Simulation summary

* InGaZnO4 (amorphous), reaction Zn-O + HF → Zn-F + H-O of one molecule with one Zn-O bond, at one 2 Å bond picked for a low transition state, with the attacked Zn bonded to 4 O, and the leaving O to 1 Ga, 2 Zn and 1 In at angles of 111°, 120° and 122° to the bond: rev-vdW-DF2 on r²SCAN+rVV10 geometries (remark: the same calculation in r2SCAN+rVV10 missed its lab check on reaction energies; a learned potential made the glass; other bonds change too; the search is unsure in glasses with a metal; the molecule falls apart with no barrier) reaction energy ΔE referenced to the isolated molecule and the bare glass, negative if favorable -0.18 eV
* a-SiO2 with an OH site density of 4.1 sites/nm², reaction O-[C3H9Si]* + WCl5 → O-WCl4* + [C3H9Si]Cl at a full inhibitor layer of (dimethylamino)trimethylsilane (bound by SiMe3(NMe2) + H* → SiC3H9* + C2H7N; 2.8 per nm²), less one molecule per cell,, 1.45 nm² cell, gas at 10 Pa: transition-state theory on rev-vdW-DF2//r²SCAN+rVV10 (remark: not checked against measurements; an unconfirmed saddle; one patch of a glass that a learned potential made; the slab has a lower form; with estimated vibrations) common logarithm of the forward reaction rate coefficient (per second, from the adsorbed state) at 400 °C -0.2
* reaction Ru(C6H6)(tmm)(g) + 4 NH3(g) → Ru(s) + C6H6(g) + 4 HCN(g) + 7 H2(g), tmm: trimethylenemethane: ωB97M-V with measured sublimation enthalpies (remark: this method missed its lab check) enthalpy change of the reaction at 298 K 5.22 eV
* a-HfO2 with an OH site density of 6.7 sites/nm², reaction O-[C5H13O2Si]* + Hf(OtBu)4 → O-Hf(OtBu)3* + [C5H13O2Si]OtBu* (Hf(OtBu)4 = tetrakis(tert-butoxo)hafnium) at a full inhibitor layer of trimethoxy(propyl)silane (bound by Si(nPr)(OMe)3 + H* → SiC5H13O2* + CH4O; 2.5 per nm²), 1.19 nm² cell: r²SCAN+rVV10 (remark: an unconfirmed saddle; one patch of a glass that a learned potential made) Bader net atomic charge of the reacting Si at the saddle point 3.19 e, Bader net atomic charge of the reacting Hf at the saddle point 2.67 e